Relaxed structures from a DFT study of octafluorocyclobutane adsorbed on bare β-Si3N4(0001)

They can include metastable forms and reference structures, such as a clean host or a free molecule. Learned potentials proposed many of the starting structures, and made any amorphous part.

A slab (C4F8H18N60Si45), relaxed in r2SCAN+rVV10 with the first 60 atoms held:
135
Lattice="13.1581 0 0 -6.5791 11.3953 0 0 0 28" pbc="T T F"
H 10.907 0.976 5
H 6.859 1.361 5
H 1.971 1.461 5
H 4.328 4.775 5
H 0.28 5.159 5
H 8.55 5.26 5
H -2.251 8.573 5
H 6.859 8.957 5
H 1.971 9.058 5
H 4.546 1.866 5.36
H -0.657 2.727 5.36
H 9.268 3.005 5.359
H -2.033 5.664 5.36
H 5.922 6.525 5.36
H 2.689 6.803 5.359
H 4.546 9.463 5.36
H -0.657 10.323 5.36
H -3.89 10.602 5.359
N 8.772 0 6.197
Si 10.487 0.212 6.197
Si 7.731 1.379 6.197
Si 1.52 2.207 6.197
N -0.203 2.392 6.197
N 4.609 2.426 6.197
N 8.752 2.779 6.197
N 2.193 3.798 6.197
Si 3.908 4.011 6.197
Si 1.152 5.177 6.197
Si 8.099 6.006 6.197
N -1.97 6.225 6.197
N 6.376 6.191 6.197
N 2.173 6.577 6.197
N -4.386 7.597 6.197
Si -2.672 7.809 6.197
Si 7.731 8.975 6.197
Si 1.52 9.804 6.197
N -0.203 9.989 6.197
N 4.609 10.023 6.197
N -4.406 10.375 6.197
N 4.386 0 7.649
N 10.985 1.02 7.649
N 1.97 1.372 7.649
N 6.782 1.406 7.649
Si 5.059 1.591 7.649
Si -1.152 2.42 7.649
Si 9.251 3.586 7.649
N -2.193 3.799 7.649
N 4.406 4.818 7.649
N 0.203 5.205 7.649
N 8.549 5.171 7.649
Si -1.52 5.389 7.649
Si 5.427 6.218 7.649
Si 2.672 7.384 7.649
N 4.386 7.597 7.649
N -2.173 8.617 7.649
N 1.97 8.969 7.649
N 6.782 9.003 7.649
Si 5.059 9.188 7.649
Si -1.152 10.017 7.649
Si -3.908 11.183 7.649
N 8.771 0 9.116
Si 10.502 0.188 9.073
Si 7.747 1.406 9.072
Si 1.487 2.201 9.089
N -0.235 2.356 9.115
N 4.656 2.416 9.115
N 8.736 2.822 9.113
N 2.195 3.794 9.116
Si 3.922 3.982 9.072
Si 1.17 5.199 9.071
Si 8.066 6.006 9.073
N -1.925 6.215 9.114
N 6.344 6.157 9.115
N 2.158 6.62 9.113
N -4.385 7.596 9.119
Si -2.654 7.78 9.072
Si 7.748 9.001 9.069
Si 1.488 9.806 9.072
N -0.235 9.952 9.116
N 4.656 10.016 9.115
N -4.419 10.416 9.113
N 10.894 1.036 10.543
N 6.818 1.326 10.549
N 4.319 4.83 10.543
N 0.237 5.125 10.54
N 8.598 5.236 10.544
N -2.256 8.621 10.549
N 6.816 8.917 10.541
N 2.023 9.043 10.546
N 4.388 -0.001 10.595
N 2.012 1.432 10.566
Si 5.084 1.58 10.639
Si -1.167 2.412 10.643
Si 9.253 3.611 10.634
N -2.194 3.8 10.586
Si -1.492 5.373 10.634
Si 5.4 6.205 10.636
Si 2.667 7.412 10.637
N 4.384 7.599 10.593
Si 5.082 9.176 10.636
Si -1.174 10 10.639
Si -3.906 11.208 10.629
Si 7.961 1.469 11.792
Si 3.859 3.773 11.787
Si 1.382 5.261 11.781
Si 7.906 6.141 11.795
Si -2.703 7.557 11.792
Si -5.195 9.033 11.778
Si 1.331 9.958 11.793
Si 3.877 11.373 11.789
Si 1.338 2.308 11.867
N -0.255 2.345 12.04
N 4.647 2.403 12.039
N 8.761 2.831 12.042
N -1.926 6.184 12.044
N 6.326 6.177 12.042
N 2.172 6.629 12.038
N -0.249 9.973 12.045
N 4.658 10 12.042
N -4.377 10.385 12.026
N 2.185 3.802 12.243
N 8.776 0.001 12.26
N 8.776 7.576 12.261
F 2.073 1.376 13.414
F 0.357 0.071 14.052
C 1.496 0.58 14.438
F -2.802 11.164 14.621
F -4.394 9.689 14.958
C -4.042 10.97 15.049
F 2.106 2.528 15.739
C 1.441 1.371 15.793
F 0.218 1.554 16.274
C 2.277 0.221 16.468
F 3.365 0.617 17.119
F -5.059 10.838 17.248

A slab (C4F8H18N60Si45), relaxed in r2SCAN+rVV10 with the first 60 atoms held:
135
Lattice="13.1581 0 0 -6.5791 11.3953 0 0 0 28" pbc="T T F"
H 10.907 0.976 5
H 6.859 1.361 5
H 1.971 1.461 5
H 4.328 4.775 5
H 0.28 5.159 5
H 8.55 5.26 5
H -2.251 8.573 5
H 6.859 8.957 5
H 1.971 9.058 5
H 4.546 1.866 5.36
H -0.657 2.727 5.36
H 9.268 3.005 5.359
H -2.033 5.664 5.36
H 5.922 6.525 5.36
H 2.689 6.803 5.359
H 4.546 9.463 5.36
H -0.657 10.323 5.36
H -3.89 10.602 5.359
N 8.772 0 6.197
Si 10.487 0.212 6.197
Si 7.731 1.379 6.197
Si 1.52 2.207 6.197
N -0.203 2.392 6.197
N 4.609 2.426 6.197
N 8.752 2.779 6.197
N 2.193 3.798 6.197
Si 3.908 4.011 6.197
Si 1.152 5.177 6.197
Si 8.099 6.006 6.197
N -1.97 6.225 6.197
N 6.376 6.191 6.197
N 2.173 6.577 6.197
N -4.386 7.597 6.197
Si -2.672 7.809 6.197
Si 7.731 8.975 6.197
Si 1.52 9.804 6.197
N -0.203 9.989 6.197
N 4.609 10.023 6.197
N -4.406 10.375 6.197
N 4.386 0 7.649
N 10.985 1.02 7.649
N 1.97 1.372 7.649
N 6.782 1.406 7.649
Si 5.059 1.591 7.649
Si -1.152 2.42 7.649
Si 9.251 3.586 7.649
N -2.193 3.799 7.649
N 4.406 4.818 7.649
N 0.203 5.205 7.649
N 8.549 5.171 7.649
Si -1.52 5.389 7.649
Si 5.427 6.218 7.649
Si 2.672 7.384 7.649
N 4.386 7.597 7.649
N -2.173 8.617 7.649
N 1.97 8.969 7.649
N 6.782 9.003 7.649
Si 5.059 9.188 7.649
Si -1.152 10.017 7.649
Si -3.908 11.183 7.649
N 8.771 0 9.116
Si 10.501 0.187 9.072
Si 7.746 1.406 9.073
Si 1.487 2.199 9.09
N -0.234 2.356 9.114
N 4.655 2.416 9.115
N 8.735 2.822 9.113
N 2.195 3.793 9.117
Si 3.922 3.981 9.071
Si 1.17 5.199 9.07
Si 8.066 6.006 9.072
N -1.926 6.215 9.113
N 6.344 6.157 9.114
N 2.158 6.62 9.113
N -4.386 7.597 9.119
Si -2.654 7.78 9.072
Si 7.748 9.002 9.07
Si 1.488 9.806 9.072
N -0.234 9.952 9.115
N 4.656 10.016 9.115
N -4.42 10.418 9.113
N 10.892 1.037 10.542
N 6.817 1.329 10.549
N 4.321 4.829 10.542
N 0.236 5.125 10.539
N 8.596 5.236 10.544
N -2.254 8.618 10.548
N 6.817 8.919 10.543
N 2.024 9.043 10.545
N 2.011 1.43 10.571
Si 5.082 1.578 10.637
Si -1.172 2.414 10.638
Si 9.251 3.612 10.633
N 10.961 3.802 10.583
Si -1.493 5.374 10.633
Si 5.401 6.204 10.635
Si 2.668 7.413 10.636
N 4.384 7.599 10.592
Si 5.083 9.176 10.636
Si -1.174 9.999 10.637
Si -3.904 11.205 10.633
N -2.19 11.393 10.589
Si 7.96 1.47 11.793
Si 3.858 3.772 11.785
Si 1.381 5.265 11.78
Si 7.905 6.142 11.795
Si -2.703 7.557 11.793
Si -5.191 9.036 11.779
Si 1.33 9.958 11.792
Si 3.873 11.373 11.787
Si 1.337 2.314 11.864
N -0.258 2.349 12.033
N 4.637 2.396 12.039
N 8.763 2.831 12.042
N -1.925 6.184 12.045
N 6.325 6.176 12.042
N 2.171 6.633 12.038
N -0.249 9.973 12.043
N 4.653 9.999 12.04
N -4.366 10.381 12.029
N 2.186 3.806 12.238
N 8.774 0.002 12.26
N 8.776 7.575 12.262
F 1.857 1.395 13.503
F -6.405 11.386 13.97
C 0.895 0.965 14.459
F 11.92 2.082 14.92
F 0.574 3.325 14.905
C 0.064 2.113 15.139
C 1.588 0.643 15.825
F 2.819 1.15 15.905
F -4.996 10.754 16.162
C 0.524 1.553 16.542
F -0.436 0.83 17.127
F 1.013 2.452 17.389

A slab (C4F8H18N60Si45), relaxed in r2SCAN+rVV10 with the first 60 atoms held:
135
Lattice="13.1581 0 0 -6.5791 11.3953 0 0 0 28" pbc="T T F"
H 10.907 0.976 5
H 6.859 1.361 5
H 1.971 1.461 5
H 4.328 4.775 5
H 0.28 5.159 5
H 8.55 5.26 5
H -2.251 8.573 5
H 6.859 8.957 5
H 1.971 9.058 5
H 4.546 1.866 5.36
H -0.657 2.727 5.36
H 9.268 3.005 5.359
H -2.033 5.664 5.36
H 5.922 6.525 5.36
H 2.689 6.803 5.359
H 4.546 9.463 5.36
H -0.657 10.323 5.36
H -3.89 10.602 5.359
N 8.772 0 6.197
Si 10.487 0.212 6.197
Si 7.731 1.379 6.197
Si 1.52 2.207 6.197
N -0.203 2.392 6.197
N 4.609 2.426 6.197
N 8.752 2.779 6.197
N 2.193 3.798 6.197
Si 3.908 4.011 6.197
Si 1.152 5.177 6.197
Si 8.099 6.006 6.197
N -1.97 6.225 6.197
N 6.376 6.191 6.197
N 2.173 6.577 6.197
N -4.386 7.597 6.197
Si -2.672 7.809 6.197
Si 7.731 8.975 6.197
Si 1.52 9.804 6.197
N -0.203 9.989 6.197
N 4.609 10.023 6.197
N -4.406 10.375 6.197
N 4.386 0 7.649
N 10.985 1.02 7.649
N 1.97 1.372 7.649
N 6.782 1.406 7.649
Si 5.059 1.591 7.649
Si -1.152 2.42 7.649
Si 9.251 3.586 7.649
N -2.193 3.799 7.649
N 4.406 4.818 7.649
N 0.203 5.205 7.649
N 8.549 5.171 7.649
Si -1.52 5.389 7.649
Si 5.427 6.218 7.649
Si 2.672 7.384 7.649
N 4.386 7.597 7.649
N -2.173 8.617 7.649
N 1.97 8.969 7.649
N 6.782 9.003 7.649
Si 5.059 9.188 7.649
Si -1.152 10.017 7.649
Si -3.908 11.183 7.649
N 8.773 0 9.117
Si 10.502 0.185 9.073
Si 7.748 1.406 9.072
Si 1.487 2.211 9.07
N -0.236 2.357 9.115
N 4.654 2.419 9.113
N 8.737 2.824 9.115
N 2.187 3.8 9.117
Si 3.917 3.985 9.071
Si 1.161 5.209 9.089
Si 8.065 6.006 9.073
N -1.928 6.216 9.111
N 6.345 6.158 9.114
N 2.157 6.622 9.117
N -4.387 7.596 9.12
Si -2.657 7.782 9.07
Si 7.747 9.004 9.073
Si 1.49 9.803 9.073
N -0.233 9.953 9.114
N 4.654 10.015 9.114
N -4.42 10.419 9.114
N 10.899 1.028 10.548
N 6.82 1.326 10.545
N 2.024 1.442 10.54
N 4.32 4.829 10.54
N 8.591 5.239 10.548
N -2.264 8.634 10.542
N 6.813 8.929 10.544
N 2.027 9.039 10.546
N 4.387 0.003 10.589
Si 5.086 1.581 10.636
Si -1.173 2.404 10.638
Si 9.247 3.614 10.638
N 10.963 3.796 10.593
N 0.232 5.137 10.566
Si -1.504 5.377 10.629
Si 5.4 6.203 10.635
Si 2.67 7.401 10.647
N 4.386 7.596 10.589
Si 5.079 9.172 10.634
Si -1.175 10.007 10.634
Si -3.906 11.213 10.633
Si 7.958 1.467 11.793
Si 1.34 2.366 11.783
Si 3.869 3.767 11.78
Si 7.899 6.161 11.793
Si -2.737 7.582 11.781
Si -5.215 9.077 11.795
Si 1.331 9.954 11.788
Si 3.872 11.364 11.792
Si 1.333 5.278 11.861
N -0.241 2.369 12.039
N 4.658 2.4 12.039
N 8.763 2.826 12.045
N -1.991 6.191 12.021
N 6.321 6.173 12.044
N 2.158 6.64 12.047
N -0.249 9.978 12.037
N 4.65 9.989 12.043
N -4.396 10.429 12.041
N 2.203 3.799 12.242
N 8.751 7.608 12.263
N 2.194 11.394 12.261
F 0.09 5.104 13.385
F -0.094 7.738 14.068
F -1.993 4.352 14.787
C 0.23 5.392 14.754
C -0.009 6.909 15.095
F -2.443 6.983 15.084
F 1.348 4.857 15.184
C -1.093 4.998 15.509
C -1.388 6.526 15.761
F 0.89 7.344 15.982
F -0.821 4.333 16.636
F -1.486 6.86 17.046

A slab (C4F8H18N60Si45), relaxed in r2SCAN+rVV10 with the first 60 atoms held:
135
Lattice="13.1581 0 0 -6.5791 11.3953 0 0 0 28" pbc="T T F"
H 10.907 0.976 5
H 6.859 1.361 5
H 1.971 1.461 5
H 4.328 4.775 5
H 0.28 5.159 5
H 8.55 5.26 5
H -2.251 8.573 5
H 6.859 8.957 5
H 1.971 9.058 5
H 4.546 1.866 5.36
H -0.657 2.727 5.36
H 9.268 3.005 5.359
H -2.033 5.664 5.36
H 5.922 6.525 5.36
H 2.689 6.803 5.359
H 4.546 9.463 5.36
H -0.657 10.323 5.36
H -3.89 10.602 5.359
N 8.772 0 6.197
Si 10.487 0.212 6.197
Si 7.731 1.379 6.197
Si 1.52 2.207 6.197
N -0.203 2.392 6.197
N 4.609 2.426 6.197
N 8.752 2.779 6.197
N 2.193 3.798 6.197
Si 3.908 4.011 6.197
Si 1.152 5.177 6.197
Si 8.099 6.006 6.197
N -1.97 6.225 6.197
N 6.376 6.191 6.197
N 2.173 6.577 6.197
N -4.386 7.597 6.197
Si -2.672 7.809 6.197
Si 7.731 8.975 6.197
Si 1.52 9.804 6.197
N -0.203 9.989 6.197
N 4.609 10.023 6.197
N -4.406 10.375 6.197
N 4.386 0 7.649
N 10.985 1.02 7.649
N 1.97 1.372 7.649
N 6.782 1.406 7.649
Si 5.059 1.591 7.649
Si -1.152 2.42 7.649
Si 9.251 3.586 7.649
N -2.193 3.799 7.649
N 4.406 4.818 7.649
N 0.203 5.205 7.649
N 8.549 5.171 7.649
Si -1.52 5.389 7.649
Si 5.427 6.218 7.649
Si 2.672 7.384 7.649
N 4.386 7.597 7.649
N -2.173 8.617 7.649
N 1.97 8.969 7.649
N 6.782 9.003 7.649
Si 5.059 9.188 7.649
Si -1.152 10.017 7.649
Si -3.908 11.183 7.649
N 8.771 0 9.116
Si 10.502 0.187 9.073
Si 7.747 1.405 9.072
Si 1.487 2.2 9.089
N -0.235 2.356 9.115
N 4.656 2.416 9.115
N 8.736 2.822 9.113
N 2.195 3.793 9.117
Si 3.922 3.981 9.072
Si 1.17 5.199 9.071
Si 8.066 6.005 9.073
N -1.925 6.215 9.114
N 6.344 6.157 9.115
N 2.158 6.62 9.113
N -4.385 7.596 9.119
Si -2.654 7.78 9.072
Si 7.748 9.001 9.069
Si 1.488 9.805 9.072
N -0.235 9.952 9.116
N 4.656 10.015 9.115
N -4.419 10.416 9.112
N 10.893 1.036 10.543
N 6.818 1.326 10.548
N 4.319 4.829 10.543
N 0.237 5.124 10.54
N 8.597 5.235 10.544
N -2.256 8.62 10.549
N 6.816 8.916 10.541
N 2.023 9.042 10.547
N 2.011 1.431 10.567
Si 5.083 1.58 10.639
Si -1.168 2.412 10.642
Si 9.253 3.611 10.633
N 10.963 3.8 10.585
Si -1.492 5.372 10.634
Si 5.4 6.204 10.636
Si 2.667 7.411 10.637
N 4.384 7.599 10.593
Si 5.082 9.175 10.636
Si -1.174 9.999 10.638
Si -3.906 11.207 10.629
N -2.191 11.394 10.594
Si 7.961 1.469 11.792
Si 3.858 3.772 11.787
Si 1.382 5.26 11.781
Si 7.905 6.14 11.795
Si -2.703 7.557 11.792
Si -5.195 9.031 11.777
Si 1.33 9.958 11.793
Si 3.876 11.373 11.789
Si 1.337 2.307 11.869
N -0.257 2.347 12.04
N 4.646 2.401 12.039
N 8.761 2.831 12.042
N -1.925 6.183 12.044
N 6.326 6.176 12.042
N 2.172 6.627 12.037
N -0.249 9.973 12.045
N 4.658 10 12.042
N -4.377 10.383 12.025
N 2.185 3.8 12.244
N 8.776 0.001 12.26
N 8.776 7.575 12.261
F 2.052 1.368 13.427
F 0.325 0.05 14.007
C 1.454 0.554 14.425
F -2.849 11.124 14.63
F -4.453 9.656 14.936
C -4.095 10.935 15.04
C 1.368 1.322 15.791
F 2.012 2.491 15.768
F 0.133 1.475 16.255
C 2.209 0.173 16.462
F 3.292 0.576 17.12
F -5.121 10.778 17.235

A slab (C4F8H18N60Si45), relaxed in r2SCAN+rVV10 with the first 60 atoms held:
135
Lattice="13.1581 0 0 -6.5791 11.3953 0 0 0 28" pbc="T T F"
H 10.907 0.976 5
H 6.859 1.361 5
H 1.971 1.461 5
H 4.328 4.775 5
H 0.28 5.159 5
H 8.55 5.26 5
H -2.251 8.573 5
H 6.859 8.957 5
H 1.971 9.058 5
H 4.546 1.866 5.36
H -0.657 2.727 5.36
H 9.268 3.005 5.359
H -2.033 5.664 5.36
H 5.922 6.525 5.36
H 2.689 6.803 5.359
H 4.546 9.463 5.36
H -0.657 10.323 5.36
H -3.89 10.602 5.359
N 8.772 0 6.197
Si 10.487 0.212 6.197
Si 7.731 1.379 6.197
Si 1.52 2.207 6.197
N -0.203 2.392 6.197
N 4.609 2.426 6.197
N 8.752 2.779 6.197
N 2.193 3.798 6.197
Si 3.908 4.011 6.197
Si 1.152 5.177 6.197
Si 8.099 6.006 6.197
N -1.97 6.225 6.197
N 6.376 6.191 6.197
N 2.173 6.577 6.197
N -4.386 7.597 6.197
Si -2.672 7.809 6.197
Si 7.731 8.975 6.197
Si 1.52 9.804 6.197
N -0.203 9.989 6.197
N 4.609 10.023 6.197
N -4.406 10.375 6.197
N 4.386 0 7.649
N 10.985 1.02 7.649
N 1.97 1.372 7.649
N 6.782 1.406 7.649
Si 5.059 1.591 7.649
Si -1.152 2.42 7.649
Si 9.251 3.586 7.649
N -2.193 3.799 7.649
N 4.406 4.818 7.649
N 0.203 5.205 7.649
N 8.549 5.171 7.649
Si -1.52 5.389 7.649
Si 5.427 6.218 7.649
Si 2.672 7.384 7.649
N 4.386 7.597 7.649
N -2.173 8.617 7.649
N 1.97 8.969 7.649
N 6.782 9.003 7.649
Si 5.059 9.188 7.649
Si -1.152 10.017 7.649
Si -3.908 11.183 7.649
N 8.788 0.01 9.128
Si 10.53 0.19 9.13
Si 7.752 1.402 9.069
Si 1.485 2.192 9.111
N -0.242 2.375 9.145
N 4.636 2.407 9.105
N 8.741 2.821 9.11
N 2.184 3.785 9.114
Si 3.909 3.973 9.058
Si 1.159 5.198 9.093
Si 8.067 6.016 9.065
N -1.939 6.222 9.099
N 6.353 6.154 9.096
N 2.153 6.607 9.09
N 8.757 7.607 9.116
Si -2.673 7.789 9.065
Si 7.727 9.024 9.118
Si 1.495 9.817 9.063
N -0.229 9.964 9.104
N 4.645 10.011 9.088
N -4.42 10.421 9.098
N 6.807 1.316 10.528
N 4.337 4.814 10.515
N 8.58 5.247 10.539
N 4.388 7.555 10.509
N -2.266 8.634 10.53
N 2.013 9.021 10.523
N 4.382 0.001 10.591
N 10.974 0.994 10.639
N 1.928 1.4 10.598
Si 5.082 1.579 10.624
Si -1.212 2.436 10.619
Si 9.217 3.624 10.63
N 10.943 3.82 10.603
N 0.237 5.157 10.572
Si -1.498 5.405 10.616
Si 5.411 6.178 10.601
Si 2.675 7.393 10.595
N 6.791 8.969 10.588
Si 5.05 9.142 10.582
Si -1.174 9.999 10.625
Si -3.919 11.173 10.628
Si 7.942 1.442 11.789
Si 3.873 3.785 11.773
Si 7.902 6.172 11.796
Si -2.782 7.59 11.77
Si 1.356 9.961 11.78
Si 1.331 5.281 11.906
N 4.433 9.874 11.916
Si 1.52 2.229 12.043
N 4.669 2.413 12.012
N 8.67 2.851 12.005
N 6.31 6.132 12.009
N -1.966 6.227 11.992
N 2.203 6.641 11.984
N -0.235 9.927 12.007
N -4.383 10.331 11.964
Si 10.513 0.025 12.053
N -0.2 2.542 12.088
Si 7.745 9.063 12.069
N 8.737 0.001 12.243
N 2.231 3.821 12.2
N 8.745 7.581 12.25
F 1.917 1.429 13.341
C -0.789 2.932 13.337
F 11.014 2.926 13.27
F 6.799 9.034 13.326
F 11.07 0.613 13.409
F 0.423 5.334 13.376
C -0.493 4.255 14.163
F -1.441 5.073 14.513
C -0.184 2.31 14.609
F -0.135 1.097 15.032
C 0.208 3.478 15.159
F 0.78 3.833 16.274

A slab (C4F8H18N60Si45), relaxed in r2SCAN+rVV10 with the first 60 atoms held:
135
Lattice="13.1581 0 0 -6.5791 11.3953 0 0 0 28" pbc="T T F"
H 10.907 0.976 5
H 6.859 1.361 5
H 1.971 1.461 5
H 4.328 4.775 5
H 0.28 5.159 5
H 8.55 5.26 5
H -2.251 8.573 5
H 6.859 8.957 5
H 1.971 9.058 5
H 4.546 1.866 5.36
H -0.657 2.727 5.36
H 9.268 3.005 5.359
H -2.033 5.664 5.36
H 5.922 6.525 5.36
H 2.689 6.803 5.359
H 4.546 9.463 5.36
H -0.657 10.323 5.36
H -3.89 10.602 5.359
N 8.772 0 6.197
Si 10.487 0.212 6.197
Si 7.731 1.379 6.197
Si 1.52 2.207 6.197
N -0.203 2.392 6.197
N 4.609 2.426 6.197
N 8.752 2.779 6.197
N 2.193 3.798 6.197
Si 3.908 4.011 6.197
Si 1.152 5.177 6.197
Si 8.099 6.006 6.197
N -1.97 6.225 6.197
N 6.376 6.191 6.197
N 2.173 6.577 6.197
N -4.386 7.597 6.197
Si -2.672 7.809 6.197
Si 7.731 8.975 6.197
Si 1.52 9.804 6.197
N -0.203 9.989 6.197
N 4.609 10.023 6.197
N -4.406 10.375 6.197
N 4.386 0 7.649
N 10.985 1.02 7.649
N 1.97 1.372 7.649
N 6.782 1.406 7.649
Si 5.059 1.591 7.649
Si -1.152 2.42 7.649
Si 9.251 3.586 7.649
N -2.193 3.799 7.649
N 4.406 4.818 7.649
N 0.203 5.205 7.649
N 8.549 5.171 7.649
Si -1.52 5.389 7.649
Si 5.427 6.218 7.649
Si 2.672 7.384 7.649
N 4.386 7.597 7.649
N -2.173 8.617 7.649
N 1.97 8.969 7.649
N 6.782 9.003 7.649
Si 5.059 9.188 7.649
Si -1.152 10.017 7.649
Si -3.908 11.183 7.649
N 8.789 0.016 9.128
Si 10.523 0.199 9.121
Si 7.747 1.403 9.07
Si 1.484 2.198 9.106
N -0.241 2.367 9.142
N 4.632 2.401 9.109
N 8.741 2.818 9.111
N 2.187 3.783 9.117
Si 3.911 3.976 9.063
Si 1.158 5.196 9.096
Si 8.068 6.011 9.068
N -1.939 6.224 9.102
N 6.354 6.158 9.1
N 2.147 6.612 9.097
N 8.752 7.606 9.124
Si -2.679 7.789 9.066
Si 7.727 9.016 9.11
Si 1.506 9.819 9.068
N -0.225 9.953 9.112
N 4.642 10.017 9.087
N -4.421 10.416 9.095
N 6.798 1.304 10.526
N 4.344 4.813 10.518
N 8.59 5.241 10.538
N 4.386 7.55 10.507
N -2.293 8.644 10.537
N 2.063 9.047 10.537
Si 5.043 9.115 10.541
N 10.984 0.985 10.636
N 1.919 1.39 10.594
Si 5.079 1.582 10.632
Si -1.203 2.437 10.618
Si 9.22 3.617 10.632
N 10.945 3.81 10.6
N 0.234 5.137 10.567
Si -1.493 5.395 10.615
Si 5.414 6.175 10.61
Si 2.671 7.383 10.612
N 6.783 9.004 10.588
Si -1.171 9.986 10.631
Si -3.907 11.194 10.584
N -2.201 11.386 10.608
Si 7.927 1.442 11.784
Si 3.875 3.787 11.775
Si 7.911 6.157 11.794
Si -2.757 7.565 11.763
Si 1.333 9.946 11.784
Si 1.328 5.292 11.896
N 4.398 9.857 11.914
N -4.442 10.354 11.948
Si 10.477 0.06 12.032
Si 1.53 2.236 12.042
N 4.65 2.405 12.021
N 8.687 2.829 12.008
N -1.961 6.203 12.002
N 6.326 6.175 12.015
N 2.183 6.652 12.003
N -0.25 9.91 12.024
N -0.193 2.521 12.088
Si 7.723 9.003 12.055
N 2.229 3.827 12.199
N 8.761 7.584 12.248
N 2.147 11.387 12.246
F 1.935 1.418 13.327
C -0.776 2.916 13.339
F 11.025 2.885 13.281
F 6.774 9.059 13.307
F 11.135 0.547 13.378
F 0.399 5.315 13.389
C -0.482 4.257 14.145
F -1.458 5.042 14.511
C -0.165 2.308 14.61
F -0.104 1.092 15.033
C 0.219 3.479 15.151
F 0.794 3.844 16.263
